Simulation summary

compound & symmetry & theory & shear modulus (Hill average) [GPa] & Young's modulus (Hill average) [GPa] & highest zone-centre vibration of the computed cell [cm⁻¹] & energy of mixing from TiMnCoGe and TiMnCoSn in the F-43m structure [meV/atom] & Poisson's ratio (Hill average) & longitudinal speed of sound in a polycrystal [km/s] \\
\hline
Sn₃Co₄Mn₄Ti₄Ge & P4̄3m & GGA-PBEsol & 106.6 & 272.1 & 310.3 & 11.73 & 0.276 & 6.349 \\